DFT results

r2SCAN run on In₄Pt₄La [No. 194] finished: ε″ (interband, 0.5 eV) = 68, ε″ (interband, 0.75 eV) = 43, ε″ (interband, 1 eV) = 34, ε″ (interband, 1.25 eV) = 25, ε″ (interband, 1.5 eV) = 23, ε″ (interband, 2 eV) = 12
r2SCAN run on Al₂Ga₄Y₃ [No. 12] finished: ε″ (interband, 0.5 eV) = 20, ε″ (interband, 0.75 eV) = 11, ε″ (interband, 1 eV) = 9.1, ε″ (interband, 1.25 eV) = 14, ε″ (interband, 1.5 eV) = 21, ε″ (interband, 2 eV) = 14
r2SCAN run on Y6Zn2Bi [Immm] finished: ε″ (interband, 3 eV) = 9.9, ε″ (interband, 5 eV) = 6.1
r2SCAN run on Ga₂Ag₄Mg₃ [No. 12] finished: ε″ (interband, 0.5 eV) = 61, ε″ (interband, 0.75 eV) = 54, ε″ (interband, 1 eV) = 45, ε″ (interband, 1.25 eV) = 35, ε″ (interband, 1.5 eV) = 35, ε″ (interband, 2 eV) = 27
r2SCAN run on Ti3Mn2Ru [P4/mmm] finished: ε″ (interband, 0.5 eV) = 66, ε″ (interband, 0.75 eV) = 50, ε″ (interband, 1 eV) = 33, ε″ (interband, 1.25 eV) = 25, ε″ (interband, 1.5 eV) = 24, ε″ (interband, 2 eV) = 21
r2SCAN run on TaSrTeO₆ [No. 163] finished: ε″ (interband, 0.5 eV) = 0.00, ε″ (interband, 0.75 eV) = 0.00, ε″ (interband, 1 eV) = 0.00, ε″ (interband, 1.25 eV) = 0.00, ε″ (interband, 1.5 eV) = 0.00, ε″ (interband, 2 eV) = 0.00
r2SCAN run on Sr2InGa3 [Fmmm] finished: ε″ (interband, 3 eV) = 15, ε″ (interband, 5 eV) = 5.7
r2SCAN run on V3MoGa2C2 [P3m1] finished: ε″ (interband, 0.5 eV) = 43, ε″ (interband, 0.75 eV) = 40, ε″ (interband, 1 eV) = 27, ε″ (interband, 1.25 eV) = 21, ε″ (interband, 1.5 eV) = 17, ε″ (interband, 2 eV) = 19
r2SCAN+rVV10 run on BaRh4Sb12 [Im-3] finished: ε″ (interband, 0.5 eV) = 32, ε″ (interband, 0.75 eV) = 11, ε″ (interband, 1 eV) = 13, ε″ (interband, 1.25 eV) = 9.4, ε″ (interband, 1.5 eV) = 10, ε″ (interband, 2 eV) = 29
r2SCAN run on YZrNi4Ga2 [P-6m2] finished: ε″ (interband, 0.5 eV) = 78, ε″ (interband, 0.75 eV) = 37, ε″ (interband, 1 eV) = 18, ε″ (interband, 1.25 eV) = 19, ε″ (interband, 1.5 eV) = 22, ε″ (interband, 2 eV) = 15
r2SCAN run on Fe [No. 227] finished: ε″ (interband, 0.5 eV) = 30, ε″ (interband, 0.75 eV) = 27, ε″ (interband, 1 eV) = 34, ε″ (interband, 1.25 eV) = 26, ε″ (interband, 1.5 eV) = 29, ε″ (interband, 2 eV) = 25
r2SCAN run on Rh₂RuSc₃Ge₃ [No. 38] finished: ε″ (interband, 3 eV) = 19, ε″ (interband, 5 eV) = 8.2